ZrO2 [P42/nmc] by r²SCAN+SOC => lowest optical phonon at the zone centre (negative if imaginary) 102.8 cm⁻¹
hexagonal Be [P6_3/mmc], ε_biax = +1.6% in the (0001) plane by PBEsol => lowest optical phonon at the zone centre (negative if imaginary) 468.9 cm⁻¹
tetragonal rutile VO2 by r²SCAN (remark: doubtful) => lowest optical phonon at the zone centre (negative if imaginary) -291.8 cm⁻¹
NbCoNiSi2 [I-4m2] by PET-OMat-S (machine-learned potential) => lowest optical phonon at the zone centre (negative if imaginary) 155.7 cm⁻¹
rhombohedral AlInPAs [R3m], ε_biax = -1.5% in the (0001) plane, all other strains zero by LDA => lowest optical phonon at the zone centre (negative if imaginary) 64.40 cm⁻¹
tetragonal SnSi5 [I-4m2] by PET-OMat-S (machine-learned potential) => lowest optical phonon at the zone centre (negative if imaginary) 86.86 cm⁻¹
monoclinic Cd3Zn2Mg3Te8 [Pm] by PET-OMat-S (machine-learned potential) => lowest optical phonon at the zone centre (negative if imaginary) 24.18 cm⁻¹
BiTeCl [P63mc], -1% biaxial strain in the (0001) plane by PBE+D3(BJ) => lowest optical phonon at the zone centre (negative if imaginary) 21.83 cm⁻¹
rhombohedral Sn2PbAu2Li [R3m] by MACE-MPA-0 (machine-learned potential) => lowest optical phonon at the zone centre (negative if imaginary) 30.87 cm⁻¹
tetragonal PtMo [P4/mmm] by PBEsol => lowest optical phonon at the zone centre (negative if imaginary) 137.0 cm⁻¹
hexagonal CdS [P6_3mc], at the lattice parameters of CdSe by PBEsol => lowest optical phonon at the zone centre (negative if imaginary) 47.21 cm⁻¹
hexagonal CuNaAs [P6_3/mmc] by PET-MAD-S 1.6 (machine-learned potential) => lowest optical phonon at the zone centre (negative if imaginary) 44.86 cm⁻¹
orthorhombic NbKO3, [100], [010] shear strain component = +1.5% by PBEsol => lowest optical phonon at the zone centre (negative if imaginary) -47.94 cm⁻¹, mean electronic relative permittivity 5.581, long-wavelength refractive index (mean over directions) 2.362 [measured: unstrained NbKO3 (Amm2): electronic permittivity 4.69, refractive index 2.3]
trigonal GaInN2 [P3m1], ε_biax = +0.5% in the (10-10) plane by GFN1-xTB (tight binding) => lowest optical phonon at the zone centre (negative if imaginary) 79.15 cm⁻¹
L10 FeNi [P4/mmm], ε_biax = +0.5% in the (001) plane by EAM (force field) => lowest optical phonon at the zone centre (negative if imaginary) 202.2 cm⁻¹
In2TeSe, nanosheet, in-plane strain: +1.5%, biaxial by r²SCAN => lowest optical phonon at the zone centre (negative if imaginary) 35.33 cm⁻¹